Computed values

1. gas-phase reaction cyclo[CH2CH2CH2CH2CH2CH2CH2CH2] → cyclo[CH2CH2CH2CH2CH2CH2CHCH] + H2: CCSD(T)//PBE0-D3(BJ) (remark: the same calculation in ωB97M-V missed its lab check on main-group barriers) ΔH‡(298 K), single step 474.6 kJ mol⁻¹
2. second transition state in the aqueous oxidation of the Ge-Ge bond of Ge(OH)3-GeH3 (a cluster model of germanium) by H2O2, 3 further explicit waters, etchant at 1 mol/L, multistep oxidation; at this point: Ge-O forms, Ge-Ge breaks and O-O breaks: B3LYP-D4/C-PCM Ge–Ge_LG distance (LG: leaving group) 2.548 angstrom, modulus of the imaginary frequency ωi 472 cm-1
3. a free-standing (001) film of 6 cation layers cut from monoclinic (P21/c) HfO2, with 1 NH3 taken up on each face per 26 Å² cell: PBEsol on r²SCAN+rVV10 geometries (remark: not checked against measurements) surface energy (mean of both faces, relative to the crystal and free NH3 at 0 K) 0.8 J/m², relative energy (references: bulk monoclinic P21/c and free NH3, 0 K) 208.8 meV per cation, binding energy per adsorbed NH3 relative to the pristine film (negative for favorable binding) -1.543 eV
4. pristine TiN(100), surface Ti atom (bonded to 5 N, and to C of the adsorbate; level with the adsorbate-free surface's top heavy atom; one of 2 alike) beside intact adsorbed thiophene, θ = 0.86 nm⁻²: r²SCAN ΔSCF on r²SCAN+rVV10 geometries (remark: its lab check passed, but had no case like this; its calibration, in a metal, may not carry over) titanium 2p3/2 electron binding energy below the Fermi level after calibration against a single experimental peak 455.02 eV
5. Ge (Fd-3m) with N on 1.85% of the Ge sites (8.1×10²⁰ cm⁻³), periodic array of neutral dopants, at the undoped r2SCAN lattice, no spin-orbit coupling, conduction band edge taken at L: TASK on r²SCAN geometries (remark: not checked against measurements; the conduction band edge is ill-defined) doping-induced shift of the lowest level of the split conduction band edge -0.843 eV, lowest-sublevel spectral weight of the split conduction band minimum (CBM) 28 %, doping-induced shift of the second-lowest level of the split conduction band edge 0.216 eV, spectral weight of the second-lowest level of the split conduction band edge 69 %
6. TiO2 (rutile), (110) film clamped to the lattice of RuO2, space group Cmm2: PBEsol (remark: not checked against measurements) softest optical mode frequency at Γ (24 atoms per cell, LO-TO splitting not included) 53 cm-1, highest optic-mode wavenumber at the Brillouin-zone centre (cell of 24 atoms, LO–TO splitting omitted) 828 cm-1
7. amorphous In-Ga-Zn oxide (In:Ga:Zn = 3:1:1), O atom (bonded to 2 In and 1 Ga; 3.08 Å from the defect) at an O vacancy holding one H (charge +1; as H on metal; the missing O was bonded to 2 In and 1 Ga; nearest metals Ga at 1.6 Å, In at 2.2 Å, In at 2.6 Å, In at 3.2 Å and In at 3.6 Å): r2SCAN (remark: such values missed their lab check; a learned potential made the glass) ¹⁷O quadrupole coupling C_Q (eQV_zz/h) 5.49 MHz, electric-field-gradient (EFG) asymmetry η 0.39
8. ZnHBr → ZnH + Br (gas phase): CCSD(T)//ωB97X-D3(BJ) (remark: not checked against measurements) bond dissociation energy at 0 K 4.14 eV
9. 2-atom iridium cluster on the α-cristobalite SiO2(101) surface functionalized with 4.9 NH2 groups per nm², best structure from the search, no reaction with the substrate: rev-vdW-DF2 (remark: the same calculation in r2SCAN+rVV10 missed its lab check; may include a change of the surface itself; rests on an intact structure that is metastable against reacting with the surface; the surface is metastable, as it has a lower form) average adatom–adatom binding energy per atom of the cluster, isolated-adatom reference (positive = attractive) 0.38 eV, reaction energy for cluster(N) → cluster(N−1) + isolated adatom, all adsorbed 0.76 eV, energy per atom relative to the bulk metal 4.11 eV, cohesive energy per atom of the adsorbed cluster, including its bonding to the surface, vs. free atoms (positive = bound) 3.60 eV
10. a free-standing (001) film of 6 cation layers cut from antipolar orthorhombic (Pbca) Hf0.5Zr0.5O2, indexed on a 10.0 × 5.2 × 5.1 Å cell, Hf and Zr in alternate planes, at +3% biaxial strain, bare: r²SCAN+rVV10 (remark: not checked against measurements) cation-plane spacing d(1–2), numbered from the outermost plane, mean of top and bottom 2.557 angstrom, cation-plane spacing d(2–3), numbered from the outermost plane, mean of top and bottom 2.508 angstrom, cation-plane spacing d(3–4), numbered from the outermost plane, mean of top and bottom 2.490 angstrom
11. C54 TiSi2(001) under a thin melt-quenched SiOCH layer, layer of 53 atoms per nm², mean of 2 samples, 157 Å² surface cell, with a the shortest axis and c the longest: r2SCAN (remark: a learned potential made the layer; the bare face reconstructs in this cell) mean length of the Si–C bonds joining the added atoms to the substrate 1.88 angstrom, mean length of the Si–H bonds joining the added atoms to the substrate 1.68 angstrom, mean length of the Si–O bonds joining the added atoms to the substrate 1.75 angstrom, mean length of the Ti–C bonds joining the added atoms to the substrate 2.44 angstrom, mean length of the Ti–H bonds joining the added atoms to the substrate 1.88 angstrom, mean length of the Ti–O bonds joining the added atoms to the substrate 2.13 angstrom
12. P-for-Se substitution in a freestanding 2H-phase MoSe2 monolayer: HSE06 (remark: such sites, shapes and spins missed their lab check) total magnetic moment (spin only) in charge state -1 0.0 μB, shortest P–Mo bond length, charge state -1 2.43 angstrom, P Bader charge, charge state -1 -0.52 e
13. diamond cubic Si in Fd-3m, Se on Si's site next to a vacancy of Si, charge -1, spin 1/2, about Cs symmetry, nucleus: Si with 4 Si at 2.37 to 2.43 Å, 2.43 Å from the atom with the most spin, mean of 2 alike: DD-PBE0 on HSE06 geometries (remark: sensitive to the k-mesh; rough, as it's sensitive to the k-mesh; the isotropic part lacks core polarization) Fermi-contact hyperfine coupling a for silicon-29 -50.7 MHz, anisotropic part b of the silicon-29 hyperfine interaction (where A∥ = a + 2b) -5.70 MHz
14. GaAs in F-43m, ordered alloy with C substituting for 1 of 8 Ga atoms, neutral Ga7CAs8 supercell, space group F-43m, (111)[11-2] shear, all other stress components relaxed: r2SCAN (remark: on a k-mesh that may miss the band edges) calculated Eg at a shear strain of 17.5% (highest filled to lowest empty state, 0 if the solute contributes carriers) 0.00 eV, calculated Eg at a shear strain of 21% (highest filled to lowest empty state, 0 if the solute contributes carriers) 0.00 eV, calculated Eg at a shear strain of 24.5% (highest filled to lowest empty state, 0 if the solute contributes carriers) 0.00 eV, calculated Eg at a shear strain of 28% (highest filled to lowest empty state, 0 if the solute contributes carriers) 0.00 eV, calculated Eg at a shear strain of 31.5% (highest filled to lowest empty state, 0 if the solute contributes carriers) 0.00 eV, calculated Eg at a shear strain of 35% (highest filled to lowest empty state, 0 if the solute contributes carriers) 0.00 eV
15. intermediate of the gas-phase ligand exchange Mo(N(CH3)2)4 + BH3 → MoH(N(CH3)2)3 + BH2N(CH3)2, total spin 0, having both the existing and the new bonds: r²SCAN-D4//ωB97X-D3(BJ) (ωB97X-V for some structures) (remark: not checked against measurements) enthalpy relative to the separated reactants at 298 K -197.3 kJ mol⁻¹
16. gas-phase ion-pair formation e⁻ + WCpH → WH⁺ + Cp⁻ + e⁻: ωB97M-V//ωB97X-D3(BJ) (remark: not checked against measurements) thermochemical threshold at 0 K 10.27 eV